Relaxed structures from a DFT study of RuCp adsorbed on Al/Ru-terminated RuAl(110)

They can include metastable forms and reference structures, such as a clean host or a free molecule. Learned potentials proposed many of the starting structures, and made any amorphous part.

A slab (Al32C5H5Ru33), relaxed in rev-vdW-DF2 with the first 32 atoms held:
75
Lattice="10.3674 0 0 -3.4558 9.7744 0 0 0 25" pbc="T T F"
Ru 0.864 1.222 6
Al 3.456 1.222 6
Ru 6.048 1.222 6
Al 8.639 1.222 6
Al 0 3.665 6
Ru 2.592 3.665 6
Al 5.184 3.665 6
Ru 7.776 3.665 6
Ru -0.864 6.109 6
Al 1.728 6.109 6
Ru 4.32 6.109 6
Al 6.912 6.109 6
Al -1.728 8.553 6
Ru 0.864 8.553 6
Al 3.456 8.553 6
Ru 6.048 8.553 6
Al 0 0 8.116
Ru 2.592 0 8.116
Al 5.184 0 8.116
Ru 7.776 0 8.116
Ru -0.864 2.444 8.116
Al 1.728 2.444 8.116
Ru 4.32 2.444 8.116
Al 6.912 2.444 8.116
Al -1.728 4.887 8.116
Ru 0.864 4.887 8.116
Al 3.456 4.887 8.116
Ru 6.048 4.887 8.116
Ru -2.592 7.331 8.116
Al 0 7.331 8.116
Ru 2.592 7.331 8.116
Al 5.184 7.331 8.116
Al 5.147 3.614 10.143
Al -1.691 8.605 10.144
Ru 0.857 1.236 10.206
Al 3.456 1.222 10.231
Ru 6.054 1.209 10.206
Al 8.639 1.222 10.211
Al -0.01 3.673 10.206
Ru 2.577 3.667 10.206
Al 1.728 6.109 10.211
Al 6.911 6.108 10.191
Al 3.466 8.546 10.206
Ru 0.879 8.551 10.206
Ru 7.758 3.682 10.259
Ru -0.886 6.121 10.259
Ru 4.341 6.098 10.258
Ru 6.066 8.536 10.258
Ru 7.748 0 12.304
Al 10.342 0.039 12.346
Ru -0.835 2.443 12.304
Al 6.939 2.404 12.346
Ru 4.342 2.474 12.313
Ru 5.988 4.803 12.268
Ru 0.873 4.861 12.304
Al 3.409 4.899 12.346
Al 0.045 7.32 12.346
Ru -2.534 7.412 12.266
Ru 2.582 7.358 12.304
Ru -0.884 9.746 12.313
Al 5.151 0.024 12.352
Al 1.762 2.421 12.352
Al -1.688 4.859 12.437
Al 5.145 7.358 12.437
Ru 6.911 6.102 14.051
H -1.3 5.269 15.92
C 8.058 5.674 15.938
C 6.286 7.146 15.947
H -1.964 7.894 15.934
H 5.701 8.062 15.933
H 6.781 3.818 15.975
C 6.846 4.903 15.978
H 4.698 5.547 15.977
C 5.753 5.81 15.977
C 7.709 7.059 15.961

A slab (Al32C5H5Ru33), relaxed in rev-vdW-DF2 with the first 32 atoms held:
75
Lattice="10.3674 0 0 -3.4558 9.7744 0 0 0 25" pbc="T T F"
Ru 0.864 1.222 6
Al 3.456 1.222 6
Ru 6.048 1.222 6
Al 8.639 1.222 6
Al 0 3.665 6
Ru 2.592 3.665 6
Al 5.184 3.665 6
Ru 7.776 3.665 6
Ru -0.864 6.109 6
Al 1.728 6.109 6
Ru 4.32 6.109 6
Al 6.912 6.109 6
Al -1.728 8.553 6
Ru 0.864 8.553 6
Al 3.456 8.553 6
Ru 6.048 8.553 6
Al 0 0 8.116
Ru 2.592 0 8.116
Al 5.184 0 8.116
Ru 7.776 0 8.116
Ru -0.864 2.444 8.116
Al 1.728 2.444 8.116
Ru 4.32 2.444 8.116
Al 6.912 2.444 8.116
Al -1.728 4.887 8.116
Ru 0.864 4.887 8.116
Al 3.456 4.887 8.116
Ru 6.048 4.887 8.116
Ru -2.592 7.331 8.116
Al 0 7.331 8.116
Ru 2.592 7.331 8.116
Al 5.184 7.331 8.116
Al -0.037 3.614 10.144
Al 3.492 8.604 10.143
Ru 0.871 1.208 10.206
Al 3.456 1.222 10.211
Ru 6.041 1.235 10.206
Al 8.639 1.222 10.231
Al 5.173 3.672 10.206
Ru 7.76 3.667 10.206
Al 1.728 6.11 10.191
Al 6.912 6.109 10.211
Al -1.718 8.545 10.206
Ru 6.062 8.551 10.206
Ru 2.573 3.682 10.258
Ru -0.842 6.097 10.259
Ru 4.298 6.12 10.259
Ru 0.881 8.536 10.259
Ru 2.563 0 12.304
Al 5.157 0.04 12.346
Al 1.754 2.405 12.346
Ru 4.348 2.443 12.304
Ru -0.843 2.472 12.313
Ru 0.807 4.806 12.267
Ru 6.058 4.86 12.303
Al 8.595 4.898 12.346
Al 5.231 7.318 12.345
Ru -2.6 7.357 12.304
Ru 2.652 7.415 12.268
Ru 4.298 9.744 12.313
Al 10.334 0.022 12.352
Al 6.945 2.419 12.352
Al 3.496 4.859 12.436
Al -0.038 7.358 12.437
Ru 1.737 6.112 14.051
H 0.445 4.17 15.934
H 3.151 4.279 15.916
C 2.476 5.131 15.936
C 0.562 6.413 15.948
H -0.484 6.713 15.936
C 1.049 5.072 15.961
C 2.871 6.513 15.975
H 3.893 6.882 15.97
C 1.691 7.304 15.98
H 1.643 8.389 15.981

A slab (Al32C5H5Ru33), relaxed in rev-vdW-DF2 with the first 32 atoms held:
75
Lattice="10.3674 0 0 -3.4558 9.7744 0 0 0 25" pbc="T T F"
Ru 0.864 1.222 6
Al 3.456 1.222 6
Ru 6.048 1.222 6
Al 8.639 1.222 6
Al 0 3.665 6
Ru 2.592 3.665 6
Al 5.184 3.665 6
Ru 7.776 3.665 6
Ru -0.864 6.109 6
Al 1.728 6.109 6
Ru 4.32 6.109 6
Al 6.912 6.109 6
Al -1.728 8.553 6
Ru 0.864 8.553 6
Al 3.456 8.553 6
Ru 6.048 8.553 6
Al 0 0 8.116
Ru 2.592 0 8.116
Al 5.184 0 8.116
Ru 7.776 0 8.116
Ru -0.864 2.444 8.116
Al 1.728 2.444 8.116
Ru 4.32 2.444 8.116
Al 6.912 2.444 8.116
Al -1.728 4.887 8.116
Ru 0.864 4.887 8.116
Al 3.456 4.887 8.116
Ru 6.048 4.887 8.116
Ru -2.592 7.331 8.116
Al 0 7.331 8.116
Ru 2.592 7.331 8.116
Al 5.184 7.331 8.116
Ru 0.88 1.208 10.211
Al 3.469 1.248 10.195
Ru 6.058 1.215 10.207
Al 8.65 1.229 10.216
Al -0.032 3.634 10.197
Al 5.164 3.645 10.195
Ru 2.572 3.68 10.22
Ru 7.751 3.665 10.199
Al 1.747 6.15 10.197
Ru 4.338 6.098 10.211
Al 6.926 6.13 10.232
Al -1.744 8.532 10.232
Al 3.453 8.54 10.216
Ru 0.856 8.577 10.198
Ru 6.039 8.558 10.212
Ru -0.85 6.098 10.269
Al 5.195 0.015 12.334
Ru 7.776 0 12.298
Ru 2.577 0.11 12.273
Al 6.901 2.429 12.335
Ru 9.503 2.415 12.323
Al 1.697 2.514 12.347
Ru 4.309 2.452 12.317
Al 3.38 4.893 12.347
Ru 5.941 4.864 12.274
Ru 0.77 4.953 12.305
Ru 2.618 7.341 12.324
Al 5.217 7.337 12.334
Al 6.917 9.74 12.335
Al 8.474 4.79 12.361
Ru -2.537 7.291 12.375
Al 0.035 7.523 12.355
Ru -0.421 5.809 14.139
H 7.554 7.457 15.056
C -1.962 6.883 15.424
H 7.564 4.806 15.616
H -0.335 8.427 15.56
C 8.407 5.484 15.727
C -0.655 7.398 15.697
C -0.659 5.141 16.227
C 0.146 6.323 16.208
H -0.339 4.151 16.541
H 1.19 6.393 16.505
